layered hexagonal (held flat) AlN with Mg on 25% of the cation sites and Ge on 25% of the cation sites, stress-free, one quasi-random Al24Mg12Ge12N48 cell by DFT (LDA) (remark: not checked against measurements) => energy relative to the wurtzite phase 230.4 meV per formula unit
amorphous Ga2O3, O atom (bonded to 4 Ga at 1.87 to 2.18 Å), sample 8, generated by quenching, no defect introduced by r2SCAN with semicore states (remark: such values missed their lab check; a learned potential made the glass) => nuclear quadrupole coupling constant C_Q of ¹⁷O 2.95 MHz
amorphous HfO2 surface at a coverage of 6.7 F atoms per nm², Cl atom (bonded to Ta; one of 3 alike) of intact adsorbed TaCl5, adsorption density 0.84 nm⁻² by r2SCAN ΔSCF on r2SCAN+rVV10 geometries (remark: not checked against measurements; one small patch, and a learned potential made the glass; the surface is metastable, as it has a lower form) => Cl 2p3/2 BE shift from the 5-atom average of Cl bonded to Ta in gas-phase TaCl5 -0.40 eV, ΔBE_i(Cl 2p3/2) vs. gas-phase TaCl5 (Cl bonded to Ta), mean over 5 such atoms 0.68 eV, final-state effect on the Cl 2p3/2 BE shift, referenced to Cl bonded to Ta in the gas-phase TaCl5 molecule (average of 5 such atoms) -1.08 eV
pristine GaN(10-10), C atom (bonded to O and Co, and to N of the surface) of intact adsorbed CoCp(CO)2, adsorption density 1.01 nm⁻² by r2SCAN ΔSCF on r2SCAN+rVV10 geometries (remark: not checked against measurements) => initial-state part of the C 1s shift (relative to C bonded to O and Co in gaseous CoCp(CO)2) 1.10 eV